{"compound": "InGaZnO4", "space_group": "P2/m", "system": "N on O's site, Ga and Zn ordered in rows, charge 0, spin 1/2, on the O site with 2 Ga and 2 Zn at a mean 2.03 Å, about Cs symmetry, nucleus: Ga with 4 O at 1.87 to 2.20 Å and 1 N at 1.92 Å, 1.92 Å from the atom with the most spin, mean of 2 alike", "method": "HSE06", "remark": "the isotropic part lacks core polarization", "gallium-69 contact hyperfine constant [MHz]": -123, "Ga-69 dipolar hyperfine constant A_dip (A∥ = A_iso + 2A_dip) [MHz]": 1.56}
{"compound": "wurtzite GaN", "system": "point defect Tiᵢ, charge +2, spin 1, about C3v symmetry, nucleus: Ga with 4 N at 1.94 to 1.97 Å, 4.08 Å from the atom with the most spin, mean of 3 alike", "method": "PBEsol on HSE06 geometries", "remark": "the isotropic part lacks core polarization", "gallium-69 contact hyperfine constant [MHz]": -5.08, "Ga-69 dipolar hyperfine constant A_dip (A∥ = A_iso + 2A_dip) [MHz]": -0.46}
{"compound": "β-Ga₂O₃", "space_group": "C2/m", "system": "N_O-V_O pair, charge +2, spin 1/2, on the O site with 4 Ga at a mean 2.01 Å and the O site with 3 Ga at a mean 1.87 Å, about C1 symmetry, nucleus: Ga with 4 O at 1.83 to 1.87 Å, 3.33 Å from the atom with the most spin", "method": "DD-PBE0 on HSE06 geometries", "remark": "the isotropic part lacks core polarization", "gallium-69 contact hyperfine constant [MHz]": -7.18, "Ga-69 dipolar hyperfine constant A_dip (A∥ = A_iso + 2A_dip) [MHz]": 0.43}